Computed values

compound & space group & functional & field gradient Vzz (Se) [×10²¹ V/m²] & field gradient's asymmetry (Se) \\
\hline
Ba6N3Se & P21/m & r2SCAN+rVV10 & -5.21 & 0.56 \\